Within PBEsol, the (11-20) surface of HfZr2NbN4 [R-3m] (4.8 Å film) is found to have a work function of 3.46 eV. Within OFR2, AlGaIr₄Fe₂ [P4/mmm] is found to have a density of states within about 0.4 eV of the Fermi level of 0.689 states/eV per atom, a spin polarisation near the Fermi level of -64.99 % and a largest spin moment on one atom of 3.205 μB. The (001) surface of Cu₂Co [I4/mmm] (22.0 Å film) was studied in PBEsol, where its net magnetic moment equals 0.53 μB per atom. Within r2SCAN, the neutral N vacancy in InZr₄N [P2/m] (24-atom cell, from the pure elements) is found to have a formation energy of 4.15 eV. Within HSE06, the (100) surface of MgAuZn2 [I4/mmm] (4.0 Å film) (remark: doubtful: it includes the strain energy of another functional's geometry) is found to have a surface energy of 0.90 J/m². A neutral N-on-C antisite defect in Zr₃HfCN₃ [Pm3̄m] (32-atom cell) was studied in optPBE-vdW, where its density of states within about 0.4 eV of the Fermi level equals 0.319 states/eV per atom. A substitutional Au impurity at the Pt site in AgPtMo₆ [Pm3̄] (1 in 4) was studied in BEEF-vdW, where its density of states within about 0.4 eV of the Fermi level equals 0.939 states/eV per atom. Cu₂SrBaO₃ [P1̄] was studied in PBEsol, where its volume equals 19.3 Å³ per atom. Within LDA (VWN), the (001) surface of Ru3Rh2CoAl6 [Immm] (18.8 Å film) is found to have a density of states within about 0.2 eV of the Fermi level of 0.460 states/eV per atom. An ultrathin sheet of SiS [Cmc2₁] (4 layers) was studied in LDA (remark: doubtful: the cells may differ in a second way, such as a distortion that only some of them made, so their differences needn't come from the stated change), where its electron affinity equals 4.96 eV. Within HISS, the (100) surface of Sc₅As₄S [I4/m] (8.5 Å film) is found to have a calculated band gap of 0.00 eV. UGeO4 [I41/a] was studied in PBEsol, where its lattice constant a equals 5.088 Å, its lattice constant c equals 10.98 Å, its density equals 8.754 g/cm³, its mean distance to the nearest neighbour equals 1.873 Å and its shortest distance between two atoms equals 1.786 Å. In experiments on UGeO4 (I41/a), a = 5.08, c = 11.23 Å (scheelite). Re substituting for W in WAlO4 [C2/m] (1 in 6) was studied in LDA (remark: doubtful), where its calculated widest gap near the Fermi level equals 0.484 eV. Within HSE06, the (110) surface of AlCu₂Pt [F4̄3m] (6.3 Å film) (remark: doubtful: it includes the strain energy of another functional's geometry) is found to have a surface energy of 1.47 J/m². Co₄Hg₃CuS₈ [R3̄m] was studied in r2SCAN, where its density of states within about 0.4 eV of the Fermi level equals 0.437 states/eV per atom. Within PBEsol, the (0001) surface of AgPt₂Mg₄ [R3̄m] (14.2 Å film) is found to have a surface energy of 0.98 J/m². Within LDA, the (001) surface of Ni₃PtSi₄ [P2₁/m] (11.3 Å film) is found to have a density of states within about 0.2 eV of the Fermi level of 0.339 states/eV per atom. Within r2SCAN, the (010) surface of NaHClBr [Cm] (6.6 Å film) is found to have a surface energy of 0.16 J/m². The (100) surface of FeTaSi [Pnma] (6.1 Å film) was studied in LDA (remark: doubtful: the result may owe much to the strain of another method's geometry), where its density of states within about 0.2 eV of the Fermi level equals 1.102 states/eV per atom, its spin polarisation near the Fermi level equals -18.14 % and its largest spin moment on one atom equals 2.071 μB. Within r2SCAN+D3(BJ)-ATM, Zn₅TiZr₄ [P4/mmm] is found to have a formation energy of -0.31 eV per atom. Within HSE06, a neutral O vacancy (site 1 of 2) in Mg2CoWO6 [R3] (40-atom cell) (remark: doubtful) is found to have a mean outward shift of the defect site's first shell of neighbours of 0.069 Å and a largest shift of a host atom of 0.151 Å. Within PBEsol, the (101) surface of In₄PdY₅ [P4/mmm] (10.3 Å film) is found to have a surface energy of 1.26 J/m². Within HSE06, a neutral Pd-on-Al antisite defect in AlPd₅Nb [P4/mmm] (28-atom cell, from the pure elements) (remark: doubtful: it includes the strain energy of another functional's geometry) is found to have a formation energy of 2.50 eV. A substitutional Cd impurity at the Ag site (site 1 of 2) in Ag₂SiS₃ [Cc] (1 in 12) was studied in PBEsol, where its lattice constant a equals 6.559 Å, its lattice constant b equals 11.92 Å, its lattice constant c equals 6.639 Å, its mean distance from the doped site to its 4 nearest neighbours equals 2.535 Å and its change in volume per atom equals 1.254 %. Within PBEsol, the (112̄0) surface of GaInPdBa [R3m] (8.9 Å film) (remark: doubtful) is found to have a density of states within about 0.2 eV of the Fermi level of 0.593 states/eV per atom. The neutral C vacancy (next to 4 Ti and 2 V) in VTiC [I4̄m2] (30-atom cell, from the pure elements) was studied in MS1 (remark: doubtful: it includes the strain energy of another functional's geometry), where its formation energy equals 2.11 eV. Within r2SCAN, BiAgSr₂ [Fm3̄m] is found to have a lattice constant a of 8.030 Å, a density of 6.312 g/cm³, a mean distance to the nearest neighbour of 3.477 Å and a shortest distance between two atoms of 3.477 Å. Within LDA+U, the (010) surface of Cr₂O₃ [Immm] (7.7 Å film) (remark: not the ground state) is found to have a largest spin moment on one atom of 2.869 μB. Within PBEsol, a neutral Ga-on-Pt antisite in ScPt2Zn2Ga2 [R-3m] (28-atom cell) is found to have a density of states within about 0.4 eV of the Fermi level of 0.387 states/eV per atom. Within HSE06, Cr substituting for Nb in Nb2O5 [C2/m] (1 in 8) is found to have a calculated widest gap near the Fermi level of 3.314 eV, a calculated gap between filled and empty levels of 3.314 eV, a net spin moment of the cell of 1 μB and a largest spin moment on one atom of 0.869 μB. In the lab, undoped Nb2O5 (phase not stated) shows a band gap of 3.4 eV (approximate). Within HSE12s+SOC, Al₄InN₂P₃ [R3m] is found to have a calculated smallest direct gap of 0.584 eV. Within r2SCAN, SnMo₆Se₈ [R3̄] is found to have a density of states within about 0.4 eV of the Fermi level of 0.436 states/eV per atom.